We ran r2SCAN on SrLaAu2 [Fm-3m] and found that its Sr 4d contribution to N(EF) in states per eV per Sr atom is 0.67, its La 5d contribution to N(EF) in states per eV per La atom is 1.06, its La 4f contribution to N(EF) in states per eV per La atom is 0.18 and its Au 5d contribution to N(EF) in states per eV per Au atom is 0.083.

We ran r2SCAN on Cr2Ni9Zn [P4/mmm] and found that its Cr 3d contribution to N(EF) in states per eV per Cr atom is 1.27, its Ni 3d contribution to N(EF) in states per eV per Ni atom is 1.04 and its Zn 3d contribution to N(EF) in states per eV per Zn atom is 0.015.

We ran r2SCAN on Nb5Fe6Al [Immm] and found that its Nb 4d contribution to N(EF) in states per eV per Nb atom is 0.71, its Fe 3d contribution to N(EF) in states per eV per Fe atom is 0.59 and its Al 3p contribution to N(EF) in states per eV per Al atom is 0.32.

We ran r2SCAN on HfNbSn4 [I4/mcm] and found that its Hf 5d contribution to N(EF) in states per eV per Hf atom is 0.68, its Nb 4d contribution to N(EF) in states per eV per Nb atom is 1.16, its Sn 5s contribution to N(EF) in states per eV per Sn atom is 0.041 and its Sn 5p contribution to N(EF) in states per eV per Sn atom is 0.34.